Computed values

tetradymite-type Bi2Se2Te, free-standing 2D crystal, 3L by HSE06@PBE -> ionization energy 5.7 eV
Nb2TaMoS4Se4, sheet by PBE+SOC -> work function 5.7 eV